First-principles data

According to GGA-PBEsol, Cd₂SeTe₃Zn₂ in Pmm2, orthorhombic (remark: doubtful) has a relative permittivity εr (electronic contribution, averaged over directions) of 8.960, an average lattice thermal conductivity at room temperature of 5.153 W/(m K), an isotopically pure lattice thermal conductivity κ_pure at room temperature, averaged over x, y and z of 5.240 W/(m K) and a direction-averaged n(0) of 2.993. At the GGA-PBEsol level, YSeCl in F-43m (on the lattice of LaSeCl) shows a strong-absorption onset (α = 10 μm⁻¹) of 2.955 eV, a R(589 nm) of 22.56 %, an optical constant n at 589 nm of 2.809, an extinction coefficient k at 589 nm of 0.000, an optical constant n at 193 nm of 1.735 and an extinction coefficient k at 193 nm of 1.615. At the LDA level, CSi₇ in Pmm2, orthorhombic (-2.4% [010] uniaxial strain) shows a volume of 16.6 Å³/atom. According to LDA, CTaTi₃ in Pm3̄m, cubic has an electronic density of states near the Fermi level (within about 0.2 eV) of 0.998 states/eV per atom. At the r²SCAN level, Ba2Ag2Al in Immm shows a ΔEf of -0.25 eV/atom. At the r2SCANh level, Cd4ZnS4Te in Imm2 shows a volume of 25.8 Å³/atom. According to GGA-PBEsol, CGa₂S in I4̄2d, tetragonal has a harmonic average of the effective mass of holes over crystal directions of 0.323 m_e, an isotropic shear modulus μ (Hill approximation) of 66.43 GPa, an aggregate Young's modulus Y (VRH) of 166.6 GPa, a single-crystal elastic constant C11 of 173.9 GPa and a single-crystal elastic constant C12 of 79.09 GPa. At the optB88-vdW level, AuCaPd in Imma, orthorhombic shows a volume of 20.3 Å³/atom.